Calculated properties

At the r2SCAN with HSE06 band edges level, Zr5Si3 on Si(111) shows a Schottky barrier Φn of 0.423 eV and a Schottky barrier Φp of 0.696 eV. At the r2SCAN+rVV10 with HSE06 band edges level, AgGaSe2(101) (I-42d) with an YSb(100) (Fm-3m) overlayer (remark: this method failed a lab check: a barrier's change between two metals on one substrate) shows a Schottky barrier Φn of 0.467 eV and a Schottky barrier Φp of 0.922 eV. According to r2SCAN+rVV10 with HSE06 band edges, Cu(001) on a Hf-terminated SrHfO3(010) (orthorhombic perovskite type) substrate has a Schottky barrier Φn of 2.39 eV. According to r2SCAN+rVV10 with HSE06 band edges, CaSb2O6(10-11) (P-31m) with a PdTe2(0001) (P-3m1) overlayer (remark: this method failed a lab check: a barrier's change between two metals on one substrate) has a Schottky barrier Φn of 1.19 eV and a Schottky barrier Φp of 3.62 eV. At the r2SCAN+rVV10 with HSE06 band edges level, TiS2/single-layer α-In2Se3 (octahedral In down) (remark: this method failed a lab check: a barrier's change between two contacts, against spectra) shows a Schottky barrier Φn of 0.475 eV and a Schottky barrier Φp of 1.06 eV. According to r2SCAN+rVV10 with HSE06 band edges, Li2ZrF6(10-10) (P-31m) with a TiN(100) (Fm-3m) overlayer (remark: this method failed a lab check: a barrier's change between two metals on one substrate) has a Schottky barrier Φn of 1.10 eV and a Schottky barrier Φp of 7.89 eV. At the r2SCAN+rVV10 with HSE06 band edges level, Na2PtO2(011) (Immm) with an IrSi(010) (Pnma) overlayer (remark: this method failed a lab check: a barrier's change between two metals on one substrate) shows a Schottky barrier Φn of 2.38 eV and a Schottky barrier Φp of 0.808 eV. According to r2SCAN+rVV10 with HSE06 band edges, Sn2S3(101) (Pnma) with an Ir(110) (Fm-3m) overlayer (remark: this method failed a lab check: a barrier's change between two metals on one substrate) has a Schottky barrier Φn of 0.444 eV and a Schottky barrier Φp of 0.780 eV. According to r2SCAN with HSE06 band edges, AlGaAs2(110) covered by Ca (remark: this method failed a lab check: a barrier's change between two contacts on one III–V crystal; this method failed a lab check: a barrier's change between two nitrides or other such compounds on Si or Ge) has a Schottky barrier Φn of 0.455 eV and a Schottky barrier Φp of 1.28 eV. At the r2SCAN+rVV10 with HSE06 band edges level, Ba3W2O9(01-12) (R-3c) with a CoSi2(110) (Fm-3m) overlayer (remark: this method failed a lab check: a barrier's change between two metals on one substrate) shows a Schottky barrier Φn of 0.785 eV and a Schottky barrier Φp of 4.14 eV. At the r2SCAN+rVV10 with HSE06 band edges level, TiN(001) on Al2O3(11−20) (corundum structure) shows a Schottky barrier Φn of 2.62 eV. At the r2SCAN+rVV10 with HSE06 band edges level, BeO(10-10) (P63mc) with a TiN(100) (Fm-3m) overlayer (remark: this method failed a lab check: a barrier's change between two metals on one substrate) shows a Schottky barrier Φn of 4.41 eV and a Schottky barrier Φp of 5.19 eV. At the r2SCAN with HSE06 band edges level, Si(111) covered by Ti5Ge3 shows a Schottky barrier Φn of 0.409 eV and a Schottky barrier Φp of 0.710 eV. According to r2SCAN+rVV10 with HSE06 band edges, Zr2N2S(0001) (P63/mmc) with a Pt(111) (Fm-3m) overlayer (remark: this method failed a lab check: a barrier's change between two metals on one substrate) has a Schottky barrier Φn of 0.187 eV and a Schottky barrier Φp of 1.24 eV. According to r2SCAN+rVV10 with HSE06 band edges, Pnma PtSi(101) on P-4m2 AlGaAs2(112) [zincblende (110)] (remark: this method failed a lab check: a barrier's change between two metals on one substrate) has a Schottky barrier Φn of 1.13 eV and a Schottky barrier Φp of 0.621 eV. According to r2SCAN+rVV10 with HSE06 band edges, Au(111) on a CaWO4(001) (scheelite type) substrate has a Schottky barrier Φn of 1.84 eV.